{"formula": "hexagonal TaNb₂P₃", "sg": "P6̄m2, No. 187", "case": "Hf_Nb defect, substitution level 1/8", "xc": "r²SCAN", "density of states N(E) averaged over approximately E_F ± 0.4 eV [states/eV per atom]": 0.296}
{"formula": "CsGaS₂-mC16(001) slab", "sg": "C2/c, No. 15", "case": "8.3 Å thick", "xc": "GGA-PBE", "EA [eV]": 2.7}
{"formula": "hexagonal W₂CSi(112̄0) slab", "sg": "P6̄m2, No. 187", "case": "10.4 Å thick", "xc": "GGA-PBEsol", "calculated band-gap energy [eV]": 0.0}
{"formula": "monoclinic SnGe₃O₈", "sg": "P2, No. 3", "xc": "SevenNet-l3i5 (machine-learned potential)", "volume [Å^3/atom]": 10}
{"formula": "monoclinic ScIn₃Ga₂N₆", "sg": "Cm, No. 8", "xc": "GGA-PBE", "directionally averaged hole effective mass (harmonic mean) [m_0]": 0.329}
{"formula": "rhombohedral ZrTaC₂", "sg": "R3̄m, No. 166", "case": "V_C⁰ defect, supercell of 28 atoms", "xc": "GGA-PBEsol", "density of states N(E) averaged over approximately E_F ± 0.4 eV [states/eV per atom]": 0.262}
{"formula": "RuAl2", "sg": "P-3m1", "case": "(10-10) surface, 14.8 Å film", "xc": "GGA-PBEsol", "remark": "doubtful", "density of states N(E) averaged over approximately E_F ± 0.2 eV [states/eV per atom]": 0.584}
{"formula": "B1 cerium monosulfide", "xc": "GGA-PBEsol", "average electron speed at the Fermi level [10⁵ m/s]": 1.334}